Q: What does r²SCAN+rVV10 with HSE06 band edges give for Ir(001) on Si2N2O(110) (sinoite structure)?
A: The electron barrier is 4.38 eV.

Q: What does r²SCAN+rVV10 with HSE06 band edges give for Re(10-11)/AgAuF4(101) (remark: this method failed a lab check: a barrier's change between two metals on one substrate)?
A: The electron barrier is 1.00 eV and the hole barrier is 1.30 eV.

Q: What does r2SCAN give for (110)-oriented PtSi contact on (111)-oriented silicon, with antimony substituted for silicon at the interface (1.3×10¹⁴ per cm²) (remark: an idealized interface; this method failed its lab check)?
A: The electron barrier is 0.31 eV and the hole barrier is 0.46 eV.

Task: estimate the r²SCAN with HSE06 band edges result for the Fe3Si/ZnO(10-10) interface (remark: this method failed its lab check).
Answer: electron barrier -0.12 eV and hole barrier 2.62 eV

Task: estimate the r²SCAN+rVV10 with HSE06 band edges result for V5Si3(101)/BaAl2O4(0001) (remark: this method failed a lab check: a barrier's change between two metals on one substrate).
Answer: electron barrier 1.39 eV and hole barrier 4.25 eV

Q: What does r²SCAN with HSE06 band edges give for the AuCu3/O-terminated diamond(110) interface (remark: this method failed its lab check)?
A: The electron barrier is 3.29 eV and the hole barrier is 2.01 eV.

Task: estimate the r²SCAN+rVV10 with HSE06 band edges result for PdCoO2(01-12)/CaO2(001) (remark: this method failed a lab check: a barrier's change between two metals on one substrate).
Answer: electron barrier 2.88 eV and hole barrier 2.23 eV

Q: What does HSE06 give for Y-for-Pt substitution at the PtSi/Si interface, PtSi(110) ∥ Si(111) (1.3×10¹⁴ per cm²) (remark: another sort of site lies lower; a lone dopant may differ; an idealized interface; the same calculation in r2SCAN failed its lab check)?
A: The electron barrier is 0.40 eV and the hole barrier is 0.75 eV.

Q: What does r²SCAN+rVV10 with HSE06 band edges give for Nb5Si3(101)/Nb2O5(100) (remark: this method failed a lab check: a barrier's change between two metals on one substrate)?
A: The electron barrier is 0.22 eV and the hole barrier is 3.89 eV.

Task: estimate the r²SCAN with HSE06 band edges result for the Zr3Si2/Si(111) interface, with S segregation (remark: this method failed its lab check).
Answer: electron barrier 0.33 eV and hole barrier 0.78 eV

Task: estimate the r²SCAN+rVV10 with HSE06 band edges result for monolayer MoSSe (S side down) contacted by ZrSiSe (remark: this method failed a lab check: a barrier's change between two contacts, against spectra).
Answer: electron barrier 0.621 eV and hole barrier 1.326 eV

Task: estimate the r²SCAN+rVV10 with HSE06 band edges result for Ti2O(10-10)/MgTe2(100) (remark: this method failed a lab check: a barrier's change between two metals on one substrate).
Answer: electron barrier 0.18 eV and hole barrier 1.57 eV

Q: What does r²SCAN with HSE06 band edges give for the Ni2Si/Si(111) interface, with In segregation (remark: this method failed its lab check)?
A: The electron barrier is 0.32 eV and the hole barrier is 0.80 eV.

Q: What does r²SCAN with HSE06 band edges give for the Sc3Si5/Si(001) interface, with As segregation (remark: this method failed its lab check)?
A: The electron barrier is 0.04 eV and the hole barrier is 1.08 eV.

Task: estimate the r²SCAN with HSE06 band edges result for the TaCo3/4H-SiC(0001) interface (remark: this method failed its lab check).
Answer: electron barrier 1.71 eV and hole barrier 1.43 eV

Q: What does r²SCAN with HSE06 band edges give for the SrSi/6H-SiC(0001) interface (remark: this method failed its lab check)?
A: The electron barrier is 0.58 eV and the hole barrier is 2.33 eV.

Q: What does r²SCAN+rVV10 with HSE06 band edges give for monolayer PtS2 on Nb(110) (remark: the sheet didn't stay whole; this method failed a lab check: a barrier's change between two contacts, against spectra)?
A: The electron barrier is 1.989 eV and the hole barrier is 0.661 eV.

Q: What does r²SCAN+rVV10 with HSE06 band edges give for Co2B(110)/monoclinic ZrO2(11-1) (remark: this method failed a lab check: a barrier's change between two metals on one substrate)?
A: The electron barrier is 1.47 eV and the hole barrier is 3.73 eV.

Q: What does r²SCAN+rVV10 with HSE06 band edges give for WB2(0001)/Si(111) (remark: this method failed a lab check: a barrier's change between two metals on one substrate)?
A: The electron barrier is 0.23 eV and the hole barrier is 0.88 eV.

Q: What does r²SCAN+rVV10 with HSE06 band edges give for Ti5Si4(001)/CdZnTe2(100) [zincblende (110)] (remark: this method failed a lab check: a barrier's change between two metals on one substrate)?
A: The electron barrier is 0.55 eV and the hole barrier is 0.98 eV.

Q: What does r²SCAN with HSE06 band edges give for NbGa3 on c-BN(110) (remark: this method failed its lab check)?
A: The electron barrier is 2.73 eV and the hole barrier is 3.05 eV.

Task: estimate the r²SCAN+rVV10 with HSE06 band edges result for P-6m2 NbN(10-10) on R-3m KSmS2(10-14) (remark: this method failed a lab check: a barrier's change between two metals on one substrate; 4f levels left out).
Answer: electron barrier 1.69 eV and hole barrier 1.40 eV

Q: What does r²SCAN+rVV10 with HSE06 band edges give for P4/mmm TiAlN2(001) [rock salt (100)] on I-42d CdSnP2(100) (remark: this method failed a lab check: a barrier's change between two metals on one substrate)?
A: The electron barrier is 0.58 eV and the hole barrier is 0.62 eV.

Q: What does r2SCAN give for PtSi(001) film on Si(001) substrate, Mo on the Pt site at the interface (0.84×10¹⁴ per cm²) (remark: the Fermi level reaches a band edge; an idealized interface; this method failed its lab check)?
A: The electron barrier is 0.67 eV and the hole barrier is 0.11 eV.

Task: estimate the r²SCAN+rVV10 with HSE06 band edges result for LaH2(110)/CdTe(110) (remark: this method failed a lab check: a barrier's change between two metals on one substrate).
Answer: electron barrier 0.25 eV and hole barrier 1.04 eV

Task: estimate the r²SCAN+rVV10 with HSE06 band edges result for the ThO2(110) (fluorite structure)/Ni(001) interface.
Answer: electron barrier 3.20 eV

Q: What does r²SCAN+rVV10 with HSE06 band edges give for R32 Ni3Se2(10-11) on P21/c As2Se3(010) (remark: this method failed a lab check: a barrier's change between two metals on one substrate)?
A: The electron barrier is 0.83 eV and the hole barrier is 1.13 eV.

Task: estimate the r²SCAN+rVV10 with HSE06 band edges result for TiAl3(001)/Mg3Sb2(0001) (remark: this method failed a lab check: a barrier's change between two metals on one substrate).
Answer: electron barrier -0.28 eV and hole barrier 0.80 eV

Q: What does r²SCAN+rVV10 with HSE06 band edges give for bcc W(110)/GaTe(20-1) (remark: this method failed a lab check: a barrier's change between two metals on one substrate)?
A: The electron barrier is 1.13 eV and the hole barrier is 0.52 eV.

Task: estimate the r²SCAN+rVV10 with HSE06 band edges result for Fm-3m Cu(110) on R3m BaTiO3(11-20) (remark: this method failed a lab check: a barrier's change between two metals on one substrate).
Answer: electron barrier 0.21 eV and hole barrier 3.46 eV

Q: What does r²SCAN with HSE06 band edges give for the MgEr/AlGaN2(0001) interface (remark: this method failed its lab check; 4f levels left out)?
A: The electron barrier is 0.42 eV and the hole barrier is 3.77 eV.

Task: estimate the r²SCAN+rVV10 with HSE06 band edges result for the Sr-terminated SrSnO3(010) (orthorhombic perovskite structure)/Co(0001) interface.
Answer: electron barrier 0.17 eV